Within LDA, the (100) surface of CaCoMnGe2 (I-4m2) (3.9 Å film) is found to have a calculated electronic band gap of 0.00 eV.
Within HSE06, trigonal BaZnOS (P3m1) is found to have a calculated E_g (direct) of 3.555 eV.
Sn(Zr) (17-fold site) in hexagonal Zr₅Ga₃O (P6₃/mcm) (on 1 of 20 sublattice sites) was studied in SOGGA, where its average DOS within approximately ±0.4 eV of the Fermi level equals 0.603 states/eV per atom.
Within HSE06, the (11-20) rhombohedral BaSrPBr surface (R3m) (9.0 Å thick film) is found to have an avg. NN distance r_NN of 3.003 Å, a distance between the top and bottom atomic planes of the slab of 6.838 Å and a shortest interatomic distance of 2.914 Å.
P(N) (site 1 of 3) in a sheet of CuB₂C₈N₈ (on 1 of 8 sublattice sites) was studied in optPBE-vdW (remark: doubtful: it includes the strain energy of another functional's geometry), where its energy of substitution equals 1.17 eV.
tetragonal Ba₂CrO₃F (P4/nmm) was studied in HLE16, where its calculated energy of the lowest unoccupied state relative to the highest occupied state equals 0.073 eV.
the (001) β-KBH₄ surface (6.5 Å thick film) was studied in HISS, where its calculated E_g (direct) equals 7.481 eV.
Within PBEsol, the (010) orthorhombic Hf₆VZn₅ surface (Cmmm) (6.9 Å thick film) is found to have a magnetic moment per atom of 0.00 μ_B/atom.